DFT results

Calculations on thermal ALD of Ru on Ru(0001) using Ru(CO)$_{5}$ and NH$_{3}$ (doses: 10 Pa for 2 s then 100 Pa for 10 s, with 5 s purges) with a mean-field microkinetic model on optB88-vdW//rev-vdW-DF2 (worse than guessing on published processes) (remark: this model missed its lab check; the model has no sink for the precursor's carbon, so any that stays limits growth; unlimited, CVD-like growth from an endless supply of gas) yield a net Ru growth per cycle at 100 °C of 8.0 atoms/nm² and a net Ru growth per cycle at 400 °C of 130000 atoms/nm².